Simulation summary

Calculations on PdRh3Ca2As4 (#115) with DFT-r2SCAN yield a width of the hyperbolic frequency range of 0.00 eV and a mean imaginary part of the interband dielectric function from 800 to 2500 nm of 35.